{"formula": "c-CH2CHCHCHCHCH/Co(0001)", "xc": "rev-vdW-DF2", "shortest bond from adsorbate C to surface Co [Å]": 2.00, "longest C-C bond length within the adsorbate [Å]": 1.51}